[Boltzmann equation in r2SCAN] B3 magnesium telluride: lattice thermal conductivity anisotropy ratio κ_max/κ_min at room temperature (BTE, r2SCAN) = 1.00, smallest principal value of the lattice thermal conductivity tensor at room temperature from the Boltzmann transport equation with r²SCAN = 18.13 W/m-K, average frequency-normalised phonon broadening at room temperature at the r2SCAN level = 0.8 %, isotropic average of the lattice thermal conductivity tensor at room temperature (Boltzmann transport, r2SCAN meta-GGA) = 18.13 W/m-K
[Boltzmann equation in r2SCAN] HgSnAs2 (I-42d) (remark: without scattering by electrons): lattice thermal conductivity anisotropy ratio κ_max/κ_min at room temperature (BTE, r2SCAN) = 1.08, smallest principal value of the lattice thermal conductivity tensor at room temperature from the Boltzmann transport equation with r²SCAN = 1.03 W/m-K, isotropic average of the lattice thermal conductivity tensor at room temperature (Boltzmann transport, r2SCAN meta-GGA) = 1.06 W/m-K
[Boltzmann equation in r2SCAN] Ag2BeSnTe4 (I-42m) (remark: without scattering by electrons): lattice thermal conductivity anisotropy ratio κ_max/κ_min at room temperature (BTE, r2SCAN) = 1.37, smallest principal value of the lattice thermal conductivity tensor at room temperature from the Boltzmann transport equation with r²SCAN = 1.73 W/m-K, isotropic average of the lattice thermal conductivity at room temperature at the r2SCAN level = 2.16 W/m-K
[Boltzmann equation in r2SCAN] O6RuY3 (R-3) (remark: without scattering by spins): lattice thermal conductivity anisotropy ratio κ_max/κ_min at room temperature (BTE, r2SCAN) = 1.34, smallest principal value of the lattice thermal conductivity tensor at room temperature from the Boltzmann transport equation with r²SCAN = 6.19 W/m-K, isotropic average of the lattice thermal conductivity tensor at room temperature (Boltzmann transport, r2SCAN meta-GGA) = 7.61 W/m-K, r2SCAN orientationally averaged lattice thermal conductivity κ_lat for 20 nm grains at room temperature = 2.78 W/m-K
[Boltzmann equation in r2SCAN] monoclinic Cu2GeS3 (Cc): lattice thermal conductivity anisotropy ratio κ_max/κ_min at room temperature (BTE, r2SCAN) = 1.12, smallest principal value of the lattice thermal conductivity tensor at room temperature from the Boltzmann transport equation with r²SCAN = 5.69 W/m-K, average frequency-normalised phonon broadening at room temperature at the r2SCAN level = 3.5 %, isotropic average of the lattice thermal conductivity tensor at room temperature (Boltzmann transport, r2SCAN meta-GGA) = 6.01 W/m-K; vs experiment: thermal conductivity 1.2 W/(m K) (polycrystal, 298 K)
[Boltzmann equation in r2SCAN+rVV10] Ge2InSb (I-42d) (remark: without scattering by electrons; metallic, and in good metals electrons carry most of the heat; the lattice part leaves out scattering by electrons, so may be too high): lattice thermal conductivity anisotropy ratio κ_max/κ_min at room temperature (BTE, r2SCAN) = 1.08, smallest principal value of the lattice thermal conductivity tensor at room temperature from the Boltzmann transport equation with r²SCAN = 16.20 W/m-K, isotropic average of the lattice thermal conductivity tensor at room temperature (Boltzmann transport, r2SCAN meta-GGA) = 17.03 W/m-K
[Boltzmann equation in r2SCAN+rVV10] CuCd2GaTe4 (I-42m): lattice thermal conductivity anisotropy ratio κ_max/κ_min at room temperature (BTE, r2SCAN) = 1.21, smallest principal value of the lattice thermal conductivity tensor at room temperature from the Boltzmann transport equation with r²SCAN = 3.76 W/m-K, mean fractional phonon linewidth ⟨Γ/ω⟩ at room temperature from vdW-corrected r²SCAN = 1.8 %, isotropic average of the lattice thermal conductivity tensor at room temperature (Boltzmann transport, r2SCAN meta-GGA) = 4.28 W/m-K
[Boltzmann equation in r2SCAN+rVV10] As7Ge4InRb2 (Cm) (remark: without scattering by electrons): lattice thermal conductivity anisotropy ratio κ_max/κ_min at room temperature (BTE, r2SCAN) = 8.60, smallest principal value of the lattice thermal conductivity tensor at room temperature from the Boltzmann transport equation with r²SCAN = 0.38 W/m-K, direction-averaged lattice thermal conductivity κL at room temperature from dispersion-corrected r2SCAN = 1.53 W/m-K